Task: estimate the r²SCAN+rVV10 result for In2CuAgSe4 (space group I-4).
Answer: elastic constant (C16) 0.5 GPa

Task: estimate the r2SCAN result for Sr2PdHfO6 (space group P21/c).
Answer: elastic constant (C11) 282 GPa, elastic constant (C12) 140 GPa, elastic constant (C13) 113 GPa, elastic constant (C22) 284 GPa, elastic constant (C23) 82.5 GPa and elastic constant (C33) 325 GPa

Task: estimate the r²SCAN+rVV10 result for TiCrSe4 (space group P2/m).
Answer: elastic constant (C46) 5.2 GPa

Q: What does r2SCAN give for CrCu4S4 (space group I-42m)?
A: The elastic constant (C11) is 123 GPa, the elastic constant (C12) is 58.1 GPa, the elastic constant (C13) is 67.7 GPa, the elastic constant (C33) is 102 GPa, the elastic constant (C44) is 34.6 GPa and the elastic constant (C66) is 47.6 GPa.

Q: What does r2SCAN give for IrNiZr2 (space group Pmn2_1)?
A: The elastic constant (C44) is 31.2 GPa, the elastic constant (C55) is 58.0 GPa and the elastic constant (C66) is 59.1 GPa.

Task: estimate the r2SCAN result for triclinic tungstic oxide.
Answer: elastic constant (C45) 4.1 GPa, elastic constant (C46) 3.9 GPa and elastic constant (C56) -7.8 GPa

Task: estimate the r²SCAN+rVV10 result for tetradymite Bi2Te2S.
Answer: elastic constant (C11) 79.3 GPa, elastic constant (C12) 20.5 GPa, elastic constant (C13) 17.2 GPa, elastic constant (C33) 31.8 GPa, elastic constant (C44) 14.9 GPa and elastic constant (C14) -7.7 GPa

Q: What does r2SCAN give for Sn3Ti10Sb3 (space group P-62m)?
A: The elastic constant (C11) is 192 GPa, the elastic constant (C12) is 106 GPa, the elastic constant (C13) is 53.5 GPa, the elastic constant (C33) is 223 GPa and the elastic constant (C44) is 28.5 GPa.

Q: What does r2SCAN give for InLaGe2 (space group P4_2mc)?
A: The elastic constant (C11) is 97.6 GPa, the elastic constant (C12) is 48.3 GPa, the elastic constant (C13) is 47.1 GPa, the elastic constant (C33) is 69.4 GPa, the elastic constant (C44) is 24.6 GPa and the elastic constant (C66) is 39.0 GPa.

Q: What does r2SCAN give for IrY6Se5 (space group C2/m)?
A: The elastic constant (C44) is 48.9 GPa, the elastic constant (C55) is 47.9 GPa, the elastic constant (C66) is 40.1 GPa, the elastic constant (C15) is -8.6 GPa, the elastic constant (C25) is 12.0 GPa and the elastic constant (C35) is 2.2 GPa.

Task: estimate the r2SCAN result for GaY8As3Se4 (space group R-3m).
Answer: elastic constant (C11) 141 GPa, elastic constant (C12) 38.9 GPa, elastic constant (C13) 49.8 GPa, elastic constant (C33) 124 GPa, elastic constant (C44) 63.1 GPa and elastic constant (C14) -17.4 GPa

Q: What does r2SCAN give for Y5HfRh6 (space group Immm)?
A: The elastic constant (C11) is 175 GPa, the elastic constant (C12) is 108 GPa, the elastic constant (C13) is 92.3 GPa, the elastic constant (C22) is 160 GPa, the elastic constant (C23) is 110 GPa and the elastic constant (C33) is 167 GPa.

Task: estimate the r2SCAN result for Bi2Sr2O5 (space group Pnma).
Answer: elastic constant (C11) 62.6 GPa, elastic constant (C12) 30.2 GPa, elastic constant (C13) 22.0 GPa, elastic constant (C22) 141 GPa, elastic constant (C23) 36.2 GPa and elastic constant (C33) 99.7 GPa

Task: estimate the r²SCAN+rVV10 result for C14H16CoN6O4S2 (space group P-1).
Answer: elastic constant (C11) 26.4 GPa, elastic constant (C12) 11.7 GPa, elastic constant (C13) 8.1 GPa, elastic constant (C22) 18.1 GPa, elastic constant (C23) 9.3 GPa and elastic constant (C33) 40.9 GPa

Q: What does r2SCAN give for Sn3AlBa (space group Cmcm)?
A: The elastic constant (C11) is 68.4 GPa, the elastic constant (C12) is 20.7 GPa, the elastic constant (C13) is 53.1 GPa, the elastic constant (C22) is 85.8 GPa, the elastic constant (C23) is 24.7 GPa and the elastic constant (C33) is 61.8 GPa.

Task: estimate the r2SCAN result for ZnAu4Ba5 (space group P4/mmm).
Answer: elastic constant (C11) 55.9 GPa, elastic constant (C12) 22.1 GPa, elastic constant (C13) 22.2 GPa, elastic constant (C33) 53.7 GPa, elastic constant (C44) 13.3 GPa and elastic constant (C66) 14.6 GPa

Task: estimate the r2SCAN result for Y3Mg3Ir2Au (space group P-62m).
Answer: elastic constant (C11) 132 GPa, elastic constant (C12) 66.8 GPa, elastic constant (C13) 75.1 GPa, elastic constant (C33) 128 GPa and elastic constant (C44) 38.7 GPa

Task: estimate the r²SCAN+U result for MgV2O10P2 (space group P1).
Answer: elastic constant (C45) 14.4 GPa, elastic constant (C46) 11.0 GPa and elastic constant (C56) 9.8 GPa

Task: estimate the r2SCAN result for RbLiSO4 (space group P21/c).
Answer: elastic constant (C44) 20.6 GPa, elastic constant (C55) 13.0 GPa, elastic constant (C66) 9.9 GPa, elastic constant (C15) 4.1 GPa, elastic constant (C25) -0.8 GPa and elastic constant (C35) 0.5 GPa

Task: estimate the r²SCAN+rVV10 result for C10H8N6 (space group P2_1).
Answer: elastic constant (C44) 24.5 GPa, elastic constant (C55) 1.7 GPa, elastic constant (C66) 5.6 GPa, elastic constant (C15) 0.0 GPa, elastic constant (C25) 1.1 GPa and elastic constant (C35) 0.1 GPa

Q: What does r2SCAN give for Sn6Ru4Ce (space group I-42m)?
A: The elastic constant (C11) is 225 GPa, the elastic constant (C12) is 68.0 GPa, the elastic constant (C13) is 79.5 GPa, the elastic constant (C33) is 236 GPa, the elastic constant (C44) is 67.0 GPa and the elastic constant (C66) is 52.4 GPa.

Task: estimate the r2SCAN result for Ni2Y2SiC (space group Immm).
Answer: elastic constant (C11) 246 GPa, elastic constant (C12) 103 GPa, elastic constant (C13) 73.1 GPa, elastic constant (C22) 287 GPa, elastic constant (C23) 45.0 GPa and elastic constant (C33) 199 GPa

Task: estimate the r²SCAN+U result for Ti3VSb2(PO4)6 (space group R3).
Answer: elastic constant (C11) 148 GPa, elastic constant (C12) 51.4 GPa, elastic constant (C13) 44.5 GPa, elastic constant (C33) 90.1 GPa, elastic constant (C44) 45.1 GPa and elastic constant (C14) -2.1 GPa

Task: estimate the r2SCAN result for Al2IrBa (space group Cmcm).
Answer: elastic constant (C11) 164 GPa, elastic constant (C12) 23.4 GPa, elastic constant (C13) 53.1 GPa, elastic constant (C22) 88.5 GPa, elastic constant (C23) 38.2 GPa and elastic constant (C33) 121 GPa

Q: What does r2SCAN give for Sc3Ru2Au (space group P4/mmm)?
A: The elastic constant (C11) is 251 GPa, the elastic constant (C12) is 88.8 GPa, the elastic constant (C13) is 88.1 GPa, the elastic constant (C33) is 222 GPa, the elastic constant (C44) is 52.5 GPa and the elastic constant (C66) is 55.6 GPa.

Q: What does r2SCAN give for NiLa2Ge3 (space group P6/mmm)?
A: The elastic constant (C11) is 188 GPa, the elastic constant (C12) is 56.2 GPa, the elastic constant (C13) is 43.1 GPa, the elastic constant (C33) is 136 GPa and the elastic constant (C44) is 56.3 GPa.

Q: What does r2SCAN give for Ti5In2 (space group C2/m)?
A: The elastic constant (C44) is 101 GPa, the elastic constant (C55) is 44.3 GPa, the elastic constant (C66) is 81.5 GPa, the elastic constant (C15) is -8.8 GPa, the elastic constant (C25) is -19.1 GPa and the elastic constant (C35) is 9.7 GPa.

Task: estimate the r2SCAN result for BaPtSn (space group C2/m).
Answer: elastic constant (C11) 51.0 GPa, elastic constant (C12) 31.3 GPa, elastic constant (C13) 19.7 GPa, elastic constant (C22) 117 GPa, elastic constant (C23) 25.0 GPa and elastic constant (C33) 64.0 GPa

Task: estimate the r2SCAN result for RuPd4Zn5 (space group Pmmm).
Answer: elastic constant (C44) 96.7 GPa, elastic constant (C55) 74.7 GPa and elastic constant (C66) 96.1 GPa

Task: estimate the r2SCAN result for MgBeSi2P4 (space group I-4).
Answer: elastic constant (C11) 137 GPa, elastic constant (C12) 59.2 GPa, elastic constant (C13) 65.8 GPa, elastic constant (C33) 137 GPa, elastic constant (C44) 66.8 GPa and elastic constant (C66) 61.8 GPa

Q: What does r²SCAN+U give for CaLa2FeO6 (space group P-1)?
A: The elastic constant (C24) is 23.2 GPa, the elastic constant (C25) is 6.6 GPa, the elastic constant (C26) is -23.6 GPa, the elastic constant (C34) is -21.9 GPa, the elastic constant (C35) is -11.9 GPa and the elastic constant (C36) is -2.1 GPa.

Q: What does r²SCAN+rVV10 give for C6H5BrN2 (space group P2_1/c)?
A: The elastic constant (C11) is 16.4 GPa, the elastic constant (C12) is 8.4 GPa, the elastic constant (C13) is 9.7 GPa, the elastic constant (C22) is 24.0 GPa, the elastic constant (C23) is 14.4 GPa and the elastic constant (C33) is 30.1 GPa.